Task: estimate the rev-vdW-DF2//r²SCAN+rVV10 result for Hf(NEtMe)4 adsorbed on a free monolayer of MoS2 (coverage 0.72 per nm², intact) (remark: not checked against measurements).
Answer: adsorption energy (negative if bound) -0.84 eV

Q: What does RPBE-D3//r²SCAN+rVV10 give for N,N'-dimethyl-2,4-pentanediimine (enamine) adsorbed on α-cristobalite SiO2(101) with 4.9 single silanols per nm² (coverage 0.61 per nm², intact) (remark: the same calculation in r2SCAN+rVV10 missed its lab check; at best metastable, as a reacted form is lower in r2SCAN+rVV10)?
A: The adsorption energy (negative if bound) is -1.08 eV.

Q: What does RPBE//rev-vdW-DF2 give for H₂ adsorbed on the Rh(111) surface precovered with 3.0 × 10^14 PF₃/cm² (1.01 nm² cell) (remark: the same calculation in rev-vdW-DF2 missed its lab check on clean surfaces; it may split as it lands)?
A: The adsorption energy E_ads (negative = bound) is -0.21 eV and the weakening of adsorption relative to the clean surface (positive if weaker) is 0.01 eV.

Task: estimate the r²SCAN+rVV10 result for NH₃ adsorption on GaN(0001) covered by OH on 0.75 and H₂O on 0.25 of the top Ga atoms (coverage 0.95 per nm², intact) (remark: not checked against measurements; the slab has an unscreened polarization field; the surface is metastable, as it has a lower form; at best metastable, as a reacted form is lower in r2SCAN+rVV10).
Answer: adsorption energy (negative if bound) -0.60 eV

Q: What does ωB97M-V//r²SCAN+rVV10 give for HCOOH adsorbed on bare Si(100), with buckled dimers (p(2×2)) (coverage 0.85 per nm², intact) (remark: the same calculation in r2SCAN+rVV10 missed its lab check; at best metastable, as a reacted form is lower in r2SCAN+rVV10)?
A: The adsorption energy (negative if bound) is -1.72 eV.

Task: estimate the HSE06-D3//r²SCAN+rVV10 result for Hf(NEtMe)4 adsorbed on fluorinated monoclinic ZrO2(-111), with 18.0 F per nm² (coverage 0.75 per nm², intact) (remark: not checked against measurements; partly dissociated, with a bond stretched by over 18%; the surface is metastable, as it has a lower form; a bond of the surface opens).
Answer: adsorption energy (negative if bound) -1.71 eV

Task: estimate the optB88-vdW//rev-vdW-DF2 result for PF₃ on Co/Si-terminated CoSi(100) (remark: the same calculation in rev-vdW-DF2 missed its lab check).
Answer: adsorption energy E_ads (negative = bound) -1.84 eV and formation energy (gas-phase references: HF, PH₃, H₂) -3.38 eV

Task: estimate the rev-vdW-DF2//r²SCAN+rVV10 result for H2O2 adsorbed on amorphous HfO2 with 6.7 OH per nm² (coverage 0.84 per nm², intact) (remark: not checked against measurements; one small patch, and a learned potential made the glass).
Answer: adsorption energy (negative if bound) -1.16 eV

Task: estimate the vdW-DF2 result for TiN(111) with a full layer of F in place of the next N layer, with adsorbed AlCl₃ (coverage 1.08 per nm², intact) (remark: not checked against measurements; an idealized termination; counts from the monomer, though the vapour can be largely dimers; at best metastable, as a reacted form is lower in r2SCAN+rVV10).
Answer: adsorption energy (negative if bound) -0.62 eV

Task: estimate the RPBE-D3//r²SCAN+rVV10 result for AlCl3 adsorbed on a free sheet of graphene (coverage 0.77 per nm², intact) (remark: not checked against measurements; counts from the monomer, though the vapour can be largely dimers).
Answer: adsorption energy (negative if bound) -0.48 eV

Task: estimate the ωB97M-V//r²SCAN+rVV10 result for atomic Cl adsorbed on hydroxylated α-Al2O3(0001), with 15.3 bridging OH per nm² (coverage 0.73 per nm²) (remark: not checked against measurements).
Answer: adsorption energy (negative if bound) -0.72 eV and adsorption energy relative to ½ Cl₂ 0.53 eV

Q: What does r²SCAN+rVV10//rev-vdW-DF2 give for HCN on the Si-terminated (021) facet of TiSi₂ in the C49 structure (axis convention a < c < b) (remark: the same calculation in rev-vdW-DF2 missed its lab check)?
A: The adsorption energy E_ads (negative = bound) is -2.01 eV and the formation energy (gas-phase references: CH₄, NH₃, H₂) is 1.57 eV.